DFT results

Q: What does DFT-r2SCAN give for Al1 Ga2 In3 P6 (space group Pm, No. 6) (P = 3 GPa)?
A: The longest distance from In to its first shell of neighbours is 2.539 Å and the change in volume is -3.576 %.